{"compound": "ordered Mg0.5Zn0.5O", "space_group": "P-6m2, #187", "system": "+2% biaxial strain in the (0001) plane", "method": "PET-MAD-S 1.6 (machine-learned potential)", "elastic strain energy [meV/atom]": 6.434, "half-trace of the in-plane stress tensor (compression negative) [GPa]": 4.367}